compound, symmetry, system, functional, remark, result
C16 CuAl2, -, phosphorus interstitial defect (P_i), r²SCAN, -, P binding energy (one added atom) -0.86 eV; ΔV_rel(P_i) 23.7 Å³; change in total magnetic moment of the cell on adding one P atom 0.00 μ_B
orthorhombic ordered Mg0.25Cd0.75Te, Amm2, hydrogen interstitial defect (H_i), r2SCAN+rVV10, -, H binding energy (one added atom) -1.93 eV; ΔV_rel(H_i) 3.0 Å³; change in total magnetic moment of the cell on adding one H atom 1 μ_B
tetragonal CaAgF4 (calcium silver fluoride), I4/mcm, -, "a search for hops corrected in HSE06 (with a learned potential, which alone relaxed some or all structures)", here with no correction for the supercell's size, HSE06 migration energy for three-dimensional vacancy-mediated F diffusion 0.878 eV
trigonal Y2HfN3 (yttrium hafnium nitride), P-3m1, -, r²SCAN, -, heat of formation -1.97 eV per atom
Sc2ZrN3, I4/mmm, (001) surface, r²SCAN, "on (001), N next to Sc, H to N", r2SCAN final-state (FS) energy of NH3 split into neighbouring adsorbates -0.23 eV
(0001)-oriented rhombohedral intermetallic Sc3Rh4Zn surface, R-3m, -, r²SCAN, -, surface energy 2.02 J m-2
triclinic Au3 Br6 Mn1 O18, P-1, -, r²SCAN, with most of the surface rearranged, flatness of the Wulff polyhedron 1.93; Wulff area fraction of the main facet family 34 %; formation energy of a 5 nm nanoparticle 0.114 eV per atom
hexagonal CaRh6As4 (calcium rhodium arsenide), P-6m2, (10-11) slab, r²SCAN, -, surface energy 1.32 J m-2
SrCu3Sb2, C2/m, -, r²SCAN, -, calculated density 6.83 g/cm^3; ΔE vs. competing phases 37 meV per atom; E_coh 3.48 eV per atom; DOS at the Fermi level 0.24 per eV per atom
monoclinic AgBiO2 (silver bismuth oxide), P21/m, -, HSE, -, calculated direct gap Eg^dir 2.82 eV
cubic ordered ZnSe0.75S0.25, P-43m, -, evGW0 from r2SCAN, -, smallest direct gap from eigenvalue self-consistent GW0 3.05 eV
tetragonal TlAlSe2 (thallium aluminum selenide), I4/mcm, -, r²SCAN, -, heat of formation -0.89 eV per atom
MgNiO2, P4/mmm, -, HSE, -, calculated energy band gap 4.74 eV
monoclinic As12 Ge8 Mg8 N1 P3, C2, -, r2SCANh, -, net magnetic moment μ 0.00 μ_B/atom
orthorhombic Ba2HfO4 (barium hafnium oxide), Pbam, -, r²SCAN, -, bulk elastic modulus 107 GPa
ilmenite ZnSnO3, -, -, r²SCAN, -, effective mass of electrons 0.22 m_e